- monoclinic Y$_2$TaNbO$_8$ (space group P2, monoclinic): mBJ electron effective mass 3.44 mₑ
- 2H-zinc selenide, ε_[1$\bar{1}$00] = -2.25%, uniaxial: r2SCAN electron effective mass 0.13 mₑ [observed: unstrained ZnSe (phase not stated): electron mass = 0.17 m_e (300 K, zincblende and wurtzite not distinguished)]
- monoclinic Ag$_2$VPO$_6$ (space group C2/m, monoclinic): MS2 (remark: doubtful) electron effective mass 3.68 mₑ
- Ba2LaTaO6 (space group P21/c), +2.25% shear strain between [001] and [010]: PBEsol electron effective mass 0.73 mₑ
- orthorhombic AuS$_2$Cl (space group C222$_1$, orthorhombic), ε_[100] = -1%, uniaxial: rev-vdW-DF2 electron effective mass 0.40 mₑ
- CAsF₅N₂OSe₂ (space group P2₁/c, no. 14): vdW-DF (remark: doubtful) electron effective mass 5.16 mₑ
- HfW2S8 (space group P-3m1): r2SCAN+D3(BJ) (remark: doubtful) electron effective mass 0.79 mₑ
- monoclinic CdClI (space group C2/m, monoclinic): r2SCAN+D3(BJ) electron effective mass 0.30 mₑ
- O3-NaScO$_2$ (space group R$\bar{3}$m, rhombohedral): HSE06 electron effective mass 1.06 mₑ
- orthorhombic LiSb$_3$O$_4$Br$_2$ (space group Amm2, orthorhombic), biaxial ε$_∥$ = +1%, (100) plane: PBEsol electron effective mass 0.54 mₑ
- orthorhombic HfZrO$_2$Se$_2$ (space group Pmm2, orthorhombic): AM05 electron effective mass 0.23 mₑ
- GeFBr (space group P21/m), on the lattice of SnFBr: r2SCAN+rVV10 electron effective mass 0.63 mₑ
- La3NbO7 (space group Cmcm): r2SCAN (remark: doubtful) electron effective mass 1.52 mₑ
- Na2InBO4 (space group I-4): LDA electron effective mass 0.41 mₑ
- rhombohedral Sn$_2$Cd$_3$Se$_3$Te$_2$ (space group R3m, rhombohedral): r2SCAN electron effective mass 0.65 mₑ
- rhombohedral NiAg$_2$Mn$_2$O$_6$ (space group R3, rhombohedral), P = 4 GPa: r2SCAN electron effective mass 1.20 mₑ